{"compound": "(100)-oriented VCoGe surface", "space_group": "Pnma", "system": "8.9 Å thick", "method": "HSE06", "near-Fermi-level density of states (DOS, window half-width ≈ 0.2 eV) [states/eV per atom]": 0.344}
{"compound": "(001)-oriented Zr8Au surface", "space_group": "I4/mmm", "system": "4.2 Å thick", "method": "HSE06", "remark": "doubtful", "near-Fermi-level density of states (DOS, window half-width ≈ 0.2 eV) [states/eV per atom]": 0.556}
{"compound": "Hf3Ir2CuAl3", "space_group": "P-62m", "method": "LDA", "remark": "doubtful", "near-Fermi-level density of states (DOS, window half-width ≈ 0.2 eV) [states/eV per atom]": 0.369}
{"compound": "(110)-oriented MgNbCo2 surface", "space_group": "P4/mmm", "system": "4.3 Å thick", "method": "r²SCAN", "near-Fermi-level density of states (DOS, window half-width ≈ 0.2 eV) [states/eV per atom]": 0.734, "spin polarisation near the Fermi level [%]": -6.80, "largest local magnetic moment (spin contribution) [μB]": 0.939}
{"compound": "TiNi2Sn", "space_group": "Fm-3m", "method": "r²SCAN+rVV10", "near-Fermi-level density of states (DOS, window half-width ≈ 0.2 eV) [states/eV per atom]": 0.608, "average band velocity magnitude at E_F [10⁵ m/s]": 3.333}
{"compound": "(010)-oriented Y6Sb5Se surface", "space_group": "C2/m", "system": "6.4 Å thick", "method": "PBEsol", "near-Fermi-level density of states (DOS, window half-width ≈ 0.2 eV) [states/eV per atom]": 0.559}
{"compound": "HfTiAg2", "space_group": "P4mm", "system": "(110) surface, 9.4 Å film", "method": "mTASK", "near-Fermi-level density of states (DOS, window half-width ≈ 0.2 eV) [states/eV per atom]": 0.663}
{"compound": "LiC12", "space_group": "P6/mmm", "system": "sheet, 2 layers", "method": "r²SCAN+D3(BJ)", "near-Fermi-level density of states (DOS, window half-width ≈ 0.2 eV) [states/eV per atom]": 0.130}